Simulation summary

| crystal | system | theory | result |
|---|---|---|---|
| gas-phase reaction In(NH<sub>2</sub>)<sub>2</sub>F + NH<sub>3</sub> → In(NH<sub>2</sub>)<sub>3</sub> + HF | - | ωB97X-D3(BJ) | internuclear separation of the reacting In–F bond in the first reactant 1.96 angstrom; Mayer bond index for the In-F bond that reacts in the first reactant 0.81; In partial charge in the first reactant (Hirshfeld scheme) 0.77 e; d(H–N) of the reacting bond in the second reactant 1.01 angstrom; Mayer bond order of the second reactant's reacting hydrogen–nitrogen bond 1.00 |
| post-reaction complex for the gas-phase ligand metathesis InF<sub>3</sub> + BBr<sub>3</sub> → InBrF<sub>2</sub> + BBr<sub>2</sub>F | singlet spin state | ωB97X-D3(BJ) | length of the In–F bond that is cleaved in the reaction 2.16 angstrom; In-F MBO (bond broken on reaction) 0.31; length of the B–Br bond that is cleaved in the reaction 4.33 angstrom; B-Br MBO (bond broken on reaction) 0.00; In–Br distance (bond formed in the reaction) 2.38 angstrom; Mayer bond order (MBO) of the In–Br bond created during the reaction 1.18 |
| first-order saddle point on the gas-phase ligand-exchange pathway from In(C<sub>2</sub>H<sub>5</sub>)<sub>2</sub>F + Zn(C<sub>2</sub>H<sub>5</sub>)<sub>2</sub> to In(C<sub>2</sub>H<sub>5</sub>)<sub>3</sub> + Zn(C<sub>2</sub>H<sub>5</sub>)F | on the singlet surface | ωB97X-D3(BJ) | bond-breaking In···F distance 2.29 angstrom; Mayer bond index of the breaking In···F bond 0.16; bond-breaking Zn···C distance 2.77 angstrom; Mayer bond index of the breaking Zn···C bond 0.12; r(In–C) for the bond being formed 2.21 angstrom; Mayer's bond order for the nascent indium-carbon bond 0.86 |
| intermediate complex in the ligand exchange AlF<sub>3</sub> + In(CH<sub>3</sub>)<sub>3</sub> → Al(CH<sub>3</sub>)F<sub>2</sub> + In(CH<sub>3</sub>)<sub>2</sub>F in the gas phase | in the singlet state, with the new bonds and those yet to be cleaved | ωB97X-D3(BJ) | In–F distance (bond formed in the reaction) 2.22 angstrom; Mayer bond order (MBO) of the In–F bond created during the reaction 0.23 |
| gas-phase ligand-exchange reaction InH<sub>2</sub>F + AlH<sub>3</sub> → InH<sub>3</sub> + AlH<sub>2</sub>F | - | ωB97X-D3(BJ) | internuclear separation of the reacting In–F bond in the first reactant 1.96 angstrom; Mayer bond index for the In-F bond that reacts in the first reactant 0.80; In partial charge in the first reactant (Hirshfeld scheme) 0.63 e; d(Al–H) of the reacting bond in the second reactant 1.59 angstrom; Mayer bond order of the second reactant's reacting aluminum–hydrogen bond 0.95; q(Al) (Hirshfeld, second reactant) 0.49 e |
| the reactant complex of the gas-phase ligand exchange InF3 + SiCl4 → InClF2 + SiCl3F | singlet | ωB97X-D3(BJ) | length of the In–F bond that is cleaved in the reaction 1.94 angstrom; In-F MBO (bond broken on reaction) 0.82; length of the Si–Cl bond that is cleaved in the reaction 2.09 angstrom; Si-Cl MBO (bond broken on reaction) 1.02; In–Cl distance (bond formed in the reaction) 2.67 angstrom; Mayer bond order (MBO) of the In–Cl bond created during the reaction 0.29 |